DFT results

clean (0001) facet of Ru, reaction CH3S* → CH3* + S* at a full inhibitor layer of methanethiol (bound by MeSH → CH3S* + ½ H2; 6.3 per nm²), lateral cell area: 1.57 nm² / r²SCAN+rVV10 / transition-state Bader charge of the reacting Ru atom: 0.14 e / transition-state Bader charge of the reacting C atom: -0.18 e / transition-state Bader charge of the reacting S atom: -0.36 e